{"formula": "B2ClLaO4(010) slab", "sg": "P-1, #2", "case": "outermost layer Cl, subsurface La, O and O", "xc": "r2SCAN meta-GGA", "unoccupied surface-state depth (E_c − E_ss) [eV]": 0.15, "mean of the two principal surface stresses (tension positive) [N/m]": -0.5}
{"formula": "ZnAs2", "sg": "P43212", "case": "Se on As's site, site 8b at 0.0 0.98 0.87", "xc": "HSE06 hybrid DFT", "(+/0) charge transition level above the VBM [eV]": 1.37, "(+/0) charge transition level below the CBM [eV]": 0.36, "(0/-) charge transition level above the VBM [eV]": 1.37, "(0/-) charge transition level below the CBM [eV]": 0.36}
{"formula": "Ca2IrZn", "sg": "R3m", "xc": "r²SCAN+rVV10", "minimum iridium–zinc bond distance d_min [Å]": 2.46, "minimum calcium–iridium bond distance d_min [Å]": 3.04, "minimum calcium–zinc bond distance d_min [Å]": 3.04}
{"formula": "Mg4TeSe3", "sg": "R3m", "case": "interstitial Se", "xc": "r²SCAN+rVV10 with HSE06 band edges", "remark": "further charges may be stable", "zero-phonon energy for hole capture at a centre of charge -1 [eV]": 2.00, "d_FC (hole capture, initial charge state -1) [eV]": 1.29, "average phonon energy for hole capture in charge state -1 [meV]": 17, "lower-bound Huang-Rhys factor for capture of a hole by the defect with charge -1": 75.1, "classical activation barrier to radiationless hole capture at a centre of charge -1 [eV]": 0.10, "emission peak energy for radiative hole capture in charge state -1 [eV]": 0.71}
{"formula": "Cu5Zr(100) slab", "sg": "F-43m, #216", "case": "outermost layer Cu, subsurface 2 Cu and, on the other side, outermost layer 2 Cu, subsurface Zr", "xc": "r2SCAN meta-GGA", "average surface energy [J/m2]": 1.81, "isotropic part of the mean tensile surface stress [N/m]": 1.7}
{"formula": "Li2BaSi", "sg": "Pmmn", "case": "(001) surface, ending in Ba over Si", "xc": "r2SCAN meta-GGA", "work function Φ [eV]": 1.94}
{"formula": "AgCu2O10S2", "sg": "C2/m, #12", "xc": "r2SCAN meta-GGA", "magnetic moment [Bohr magnetons per atom]": 0.07}
{"formula": "monoclinic zirconia", "sg": "P2_1/c, #14", "case": "Sc(Zr)–N(O) center", "xc": "HSE06 hybrid DFT", "remark": "N_O–Sc_Zr(+4) may not be converged", "association energy ((N(O)-Sc(Zr))⁴⁺ from N(O)⁵⁺ + Sc(Zr)⁻, positive if bound) [eV]": 1.46}